{"formula": "m-zirconia", "case": "substitutional Hf on the Zr site paired with substitutional Y on the Zr site (Hf_{Zr}–Y_{Zr}), charge +1, spin 1, about C1 symmetry, nucleus: O with 3 Zr at 2.09 to 2.40 Å and 1 O at 2.26 Å, 2.68 Å from the atom with the most spin", "xc": "DD-PBE0 on HSE06 geometries", "a_iso(¹⁷O) [MHz]": -31.2, "A_dip(¹⁷O) (A∥ = A_iso + 2A_dip) [MHz]": -34.2, "¹⁷O quadrupole coupling constant [MHz]": -7.26, "N↑ − N↓ in the atom's Voronoi cell [electrons]": 0.523}
{"formula": "baddeleyite-type hafnium oxide", "case": "substitutional Al on the Hf site paired with substitutional Ta on the Hf site (Al_{Hf}–Ta_{Hf}), charge +1, spin 1/2, about C1 symmetry, nucleus: O with 1 Al at 1.84 Å and 2 Hf at 2.04 to 2.14 Å, 2.64 Å from the atom with the most spin", "xc": "r²SCAN on HSE06 geometries", "remark": "a lower, rearranged state exists; in a test radical the isotropic part was over 25% off the all-electron value", "a_iso(¹⁷O) [MHz]": -12.8, "A_dip(¹⁷O) (A∥ = A_iso + 2A_dip) [MHz]": -11.5}
{"formula": "ZnO", "case": "technetium incorporated on the zinc sublattice, charge +2, spin 1/2, about Cs symmetry, nucleus: O with 1 Tc at 1.90 Å and 3 Zn at 2.05 to 2.10 Å, 1.9 Å from the atom with the most spin, mean of 2 alike", "xc": "PBEsol on HSE06 geometries", "remark": "the ground state is unsure", "a_iso(¹⁷O) [MHz]": 1.05, "A_dip(¹⁷O) (A∥ = A_iso + 2A_dip) [MHz]": -5.08, "¹⁷O quadrupole coupling constant [MHz]": 3.92, "N↑ − N↓ in the atom's Voronoi cell [electrons]": 0.024}
{"formula": "beta-Ga2O3", "sg": "C2/m", "case": "Li on Ga's site next to Zr on Ga's site, charge 0, spin 1/2, on the Ga site with 4 O at a mean 1.84 Å and the Ga site with 6 O at a mean 2.00 Å, about C1 symmetry, nucleus: O with 3 Ga at 1.85 to 2.00 Å, 2.49 Å from the atom with the most spin", "xc": "r²SCAN on HSE06 geometries", "remark": "in a test radical the isotropic part was over 25% off the all-electron value", "a_iso(¹⁷O) [MHz]": -41.1, "A_dip(¹⁷O) (A∥ = A_iso + 2A_dip) [MHz]": -28.8}
{"formula": "hexagonal La2O3", "sg": "P-3m1", "case": "F on O's site next to a vacancy of O, charge -3, spin 1, on the O site with 6 La at a mean 2.73 Å and the O site with 4 La at a mean 2.39 Å, about C1 symmetry, nucleus: O with 4 La at 2.30 to 2.46 Å, 2.43 Å from the atom with the most spin", "xc": "HSE06", "remark": "the ground state is unsure", "a_iso(¹⁷O) [MHz]": -1.59, "A_dip(¹⁷O) (A∥ = A_iso + 2A_dip) [MHz]": 1.47, "¹⁷O quadrupole coupling constant [MHz]": -1.21, "electric field gradient asymmetry parameter": 0.88, "N↑ − N↓ in the atom's Voronoi cell [electrons]": 0.118, "p-orbital spin population in the atom's PAW sphere [electrons]": 0.022}
{"formula": "quartz (silica)", "sg": "No. 154", "case": "substitutional Hf on the Si site paired with substitutional S on the O site (Hf_{Si}–S_{O}), charge -1, spin 1/2, about C1 symmetry, nucleus: O with 1 Si at 1.59 Å and 1 Hf at 1.94 Å, 1.94 Å from the atom with the most spin", "xc": "HSE06", "remark": "this charge is never the stable one", "a_iso(¹⁷O) [MHz]": -9.80, "A_dip(¹⁷O) (A∥ = A_iso + 2A_dip) [MHz]": -1.37, "¹⁷O quadrupole coupling constant [MHz]": -2.90, "electric field gradient asymmetry parameter": 0.19, "N↑ − N↓ in the atom's Voronoi cell [electrons]": 0.015, "site-projected net spin of s character (PAW sphere) [electrons]": 0.001}
{"formula": "rutile germanium dioxide", "case": "substitutional Cu on the Ge site (Cu_{Ge}), charge -2, spin 1/2, about C2h symmetry, nucleus: O with 2 Ge at 1.80 to 1.81 Å and 1 Cu at 2.00 Å, 2.0 Å from the atom with the most spin, mean of 2 alike", "xc": "PBEsol on HSE06 geometries", "a_iso(¹⁷O) [MHz]": -44.9, "A_dip(¹⁷O) (A∥ = A_iso + 2A_dip) [MHz]": -11.9, "N↑ − N↓ in the atom's Voronoi cell [electrons]": 0.069}
{"formula": "theta-alumina", "sg": "No. 12", "case": "substitutional Hf on the Al site paired with a H interstitial (Hf_{Al}–Hᵢ), charge +1, spin 1/2, on the Al site with 6 O at a mean 1.93 Å, about Cs symmetry, nucleus: O with 4 Al at 1.79 to 2.00 Å, 2.48 Å from the atom with the most spin, mean of 2 alike", "xc": "HSE06", "remark": "this charge is never the stable one", "a_iso(¹⁷O) [MHz]": -10.9, "A_dip(¹⁷O) (A∥ = A_iso + 2A_dip) [MHz]": -1.44, "¹⁷O quadrupole coupling constant [MHz]": -0.92, "electric field gradient asymmetry parameter": 0.27, "N↑ − N↓ in the atom's Voronoi cell [electrons]": 0.009, "site-projected net spin of s character (PAW sphere) [electrons]": 0.001}
{"formula": "ordered Hf₀.₅Zr₀.₅O₂", "sg": "No. 7", "case": "substitutional Al on the Hf site paired with substitutional Ta on the Hf site (Al_{Hf}–Ta_{Hf}), polar orthorhombic phase, Hf and Zr in alternate (001) planes, charge -1, spin 1/2, about C1 symmetry, nucleus: O with 1 Ta at 2.11 Å, 2 Zr at 2.13 to 2.27 Å and 1 Hf at 2.27 Å, 2.11 Å from the atom with the most spin", "xc": "HSE06", "a_iso(¹⁷O) [MHz]": 1.48, "A_dip(¹⁷O) (A∥ = A_iso + 2A_dip) [MHz]": -3.48, "¹⁷O quadrupole coupling constant [MHz]": 0.90, "electric field gradient asymmetry parameter": 0.85, "N↑ − N↓ in the atom's Voronoi cell [electrons]": 0.041, "p-orbital spin population in the atom's PAW sphere [electrons]": 0.005}
{"formula": "rutile (titanium dioxide)", "case": "substitutional vanadium on the Ti site, charge 0, spin 1/2, about C2v symmetry, nucleus: O with 2 Ti at 1.89 Å and 1 V at 2.16 Å, 2.16 Å from the atom with the most spin", "xc": "HSE06", "remark": "its structure isn't quite that of the measured centre", "a_iso(¹⁷O) [MHz]": 0.64, "A_dip(¹⁷O) (A∥ = A_iso + 2A_dip) [MHz]": -0.34, "¹⁷O quadrupole coupling constant [MHz]": -1.87, "electric field gradient asymmetry parameter": 0.61, "N↑ − N↓ in the atom's Voronoi cell [electrons]": -0.003, "p-orbital spin population in the atom's PAW sphere [electrons]": -0.005}
{"formula": "tetragonal strontium titanate", "sg": "No. 140", "case": "substitutional Mn on the Ti site (Mn_{Ti}), charge -2, spin 5/2, about Ci symmetry, nucleus: O with 1 Ti at 1.81 Å, 1 Mn at 2.08 Å and 4 Sr at 2.66 to 2.85 Å, 2.08 Å from the atom with the most spin, mean of 6 alike", "xc": "PBEsol on HSE06 geometries", "remark": "some of the distortion may be the host's own", "a_iso(¹⁷O) [MHz]": -9.56, "A_dip(¹⁷O) (A∥ = A_iso + 2A_dip) [MHz]": -1.05, "N↑ − N↓ in the atom's Voronoi cell [electrons]": 0.055}
{"formula": "bixbyite indium oxide", "sg": "No. 206", "case": "substitutional Mo on the In site paired with substitutional Si on the In site (Mo_{In}–Si_{In}), charge +2, spin 1, on the In site with 6 O at a mean 2.19 Å and the In site with 6 O at a mean 2.19 Å, about C1 symmetry, nucleus: O with 1 Mo at 1.92 Å and 2 In at 2.14 to 2.17 Å, 1.92 Å from the atom with the most spin", "xc": "PBEsol on HSE06 geometries", "a_iso(¹⁷O) [MHz]": -4.14, "A_dip(¹⁷O) (A∥ = A_iso + 2A_dip) [MHz]": -1.90, "¹⁷O quadrupole coupling constant [MHz]": 3.45, "N↑ − N↓ in the atom's Voronoi cell [electrons]": 0.033}